Computed values

When the (0001) surface of NiPt2 (P-3m1) (slab: large) is calculated with RPBE, the O adsorption energy (RPBE) is 2.23 eV, the energy of adsorption of OOH (GGA-RPBE) is 4.33 eV and the RPBE adsorption energy difference ΔE_O − ΔE_OOH is -2.10 eV.